{"formula": "N5Sc4Y", "sg": "#139", "case": "-0.5% axial strain in the [001] direction", "xc": "DFT (PBE)", "volume [Å³/atom]": 12.2}
{"formula": "Al3CuIn2O8", "sg": "#8", "xc": "SevenNet-l3i5 (machine-learned potential)", "lowest optical phonon at the zone centre (negative if imaginary) [cm⁻¹]": 55.50}